Calculated properties

MgZrIrIn in F-43m, -3% strain applied along the [110] axis / MS2 / V/N: 18 A^3/atom
Mg3Pt2AuGa3 in P-62m / r2SCAN+SOC / V/N: 17 A^3/atom
Cs2H2FI3 in Fmm2 / rSCAN / calculated energy gap: 4.0 eV
IrPSe in Pmn2_1 / PET-OMat-S+D3(BJ) (machine-learned potential) / bulk modulus B0: 176 GPa